First-principles data

compound & space group & method & ΔH$_{mix}$ relative to PbClI (C2/m) and SnClI (C2/m) [meV atom⁻¹] \\
\hline
Sn$_{3}$PbCl$_{4}$I$_{4}$ & P1, triclinic & LDA & 0.144 \\